Calculated properties

Calculations on Lu2TaNbSe8 (P2) with PET-MAD-S 1.6 (machine-learned potential) (remark: doubtful: the cell is unstable against strain in DFT) yield a G_VRH of 27.43 GPa, a modulus of elasticity (Hill average) of 72.65 GPa, a ν_VRH of 0.324, an isotropic aggregate V_P of 3.847 km/s, a transverse acoustic velocity v_T in polycrystalline form of 1.962 km/s and a Debye temperature (elastic) of 225.7 K. With PET-OMat-S (machine-learned potential), we obtain for Hg2Zn6S5Se3 (P3m1) a formation energy of -0.59 eV per atom.